ZnGeN2 (I-42d) / TASK / conduction-band effective mass 0.20 mₑ
GaN / PET-OMAD-S (machine-learned potential) / formation energy from the elements -0.61 eV per atom; vs experiment: formation enthalpy -37.7 kcal/mol (standard heat of formation extracted from N2 equilibrium pressure curve, equilibrium N2 pressure)
Bi$_3$GaHf$_2$ (P$\bar{4}$m2, tetragonal), -4.5% biaxial strain in the (001) plane / HSE06 / mean density of states in a window of roughly ±0.2 eV centred on E$_F$ 0.293 states/eV per atom / strain energy E$_s$ 66.29 meV atom⁻¹ / mean in-plane stress σ$_∥$ (positive = tensile) -10.77 GPa
Ga$_4$SrBaO$_8$ (P$\bar{3}$1m, trigonal) / EV93 (remark: doubtful) / directionally averaged hole effective mass (harmonic mean) 3.348 mₑ